Calculated properties

L21 Au₂InTm (111), In termination above Au and, on the other side, Au termination above Tm / r2SCAN / mean surface energy 1.10 J/m² / mean tensile surface stress averaged over directions 1.6 N/m